Calculated properties

[r2SCAN] Ce2NBr [P63/mmc]: crystallographic density D_x = 7.03 g/cc, ΔE vs. competing phases = 3 meV per atom, cohesive energy E_c = 5.16 eV/atom, D(E_F) = 0.35 per eV per atom